DFT results

HfSnS4 [P3m1], +4.5% uniaxial strain along [1-100] by SCAN0 -> calculated band gap 2.76 eV
GaGd3C [Pm-3m] by DFT (PBEsol) -> lattice constant a 4.841 Å, density 8.101 g/cm³, mean distance to the nearest neighbour 2.621 Å, mean distance from C to its 6 nearest neighbours 2.421 Å
Cu2MnZrTe4 [Fmm2] by BEEF-vdW -> electron effective mass 0.51 m_e
Al3Ni2Sr [P6/mmm] by r2SCAN+rVV10 -> density of states within about 0.2 eV of the Fermi level 0.772 states/eV per atom
Rh9Ta2Zr [P-3m1] by mBEEF -> density of states within about 0.4 eV of the Fermi level 0.545 states/eV per atom, energy of mixing from TaRh3 and ZrRh3 in the Pm-3m structure -7.131 meV/atom
zinc blende Sn0.5Ge0.5 by DFT (r2SCAN) -> density of states within about 0.4 eV of the Fermi level 0.037 states/eV per atom, highest zone-centre vibration of the computed cell 235.5 cm⁻¹, energy of mixing from Ge and Sn in the Fd-3m structure 30.77 meV/atom
K4OBrI [I4mm] by DFT (r2SCAN) -> electron effective mass 0.39 m_e
Pd3Li2O4 [Immm] by HISS -> calculated band gap 2.83 eV
NaAl2S3I [Cm] by PET-MAD-S 1.6 (machine-learned potential) -> formation energy -1.30 eV/atom
Mg2SnSe4 [I-42m] by r2SCAN+SOC -> volume 29.0 Å³/atom
LaSeS [Cm] by DFT (PBEsol) -> electron effective mass 0.55 m_e
hexagonal MnCoGe [P63/mmc], +2.4% biaxial strain in the (10-10) plane, other dimensions held by hybrid DFT (HSE06) -> magnetic moment 1.63 μB/atom [measured: unstrained MnCoGe (Ni2In type, P63/mmc): saturation moment per atom 0.92 μB]
HfPt5Al [P4/mmm] by HSE12s -> calculated band gap 0.00 eV
SrLa2Te2F4 [I4/mmm] by hybrid DFT (HSE06) -> calculated band gap 1.36 eV
CaSr2BaS4 [Cmmm] by hybrid DFT (HSE06) -> formation energy -2.28 eV/atom
Mo2ReNbSe8 [Pmm2], +3% (010) biaxial strain by rVV10 -> density of states within about 0.4 eV of the Fermi level 0.470 states/eV per atom, energy relative to the unstrained cell 19.85 meV/atom, mean in-plane stress, positive in tension 4.826 GPa
AgBi2Sc3Se8 [R3m] by hybrid DFT (HSE06) -> lowest optical phonon at the zone centre (negative if imaginary) 47.47 cm⁻¹
ZnCu2SiSSe3 [Cm], +1.6% (001) biaxial strain by PET-OMat-S+D3(BJ) (machine-learned potential) -> volume 20.2 Å³/atom
ordered Ge0.75Si0.25 [P-4m2], under an applied pressure of 2 GPa by DFT (PBEsol) (remark: without LO-TO splitting) -> highest zone-center phonon 405 cm-1
CaHgBr2 [R-3m] by DFT (PBEsol) -> calculated band gap 3.17 eV
SrPb2Bi [P4/mmm] by DFT (PBEsol) -> density of states within about 0.2 eV of the Fermi level 0.563 states/eV per atom
ilmenite-type sodium metaniobate [R-3] by DFT (PBEsol) (remark: without LO-TO splitting) -> highest zone-center phonon 778 cm-1
Rb2ZnGeTe4 [I-42m] by DFT-LDA -> formation energy -0.60 eV/atom
PbIn2I6 [R3] by PET-MAD-S 1.6 (machine-learned potential) -> elastic constant C44 6.00 GPa, Poisson's ratio (Hill average) 0.319, longitudinal speed of sound in a polycrystal 1.750 km/s, transverse speed of sound in a polycrystal 0.902 km/s, elastic Debye temperature 86.17 K